DFT results

formula	system	functional	remark	Si IAO charge (ground state) [e]
SiO2 on Si(001) (model 2)	Si atom (bonded to 3 Si at 2.34 to 2.39 Å; 0.0 Å from the defect's centre; 1.1 Å into the Si from the interface) at a Si dangling bond (backed by three Si, a centre of the Pb family) (charge 0; spin moment 1 μB; 1.1 Å into the Si from the interface) in a stack	HSE	one small model of the interface	-0.10
SiO2 on Si0.75Ge0.25(110) pseudomorphic to Si	Si atom (bonded to 4 O at 1.58 to 1.74 Å; 2.3 Å from the defect's centre; 2.4 Å into the amorphous SiO2 from the interface) at interstitial H (charge +1; 1.3 Å into the amorphous SiO2 from the interface) in a stack	HSE	one small model of the interface	1.84